Sc6Bi2SbSe3 (#12) / PET-MAD-S 1.6 (machine-learned potential) / B0 65 GPa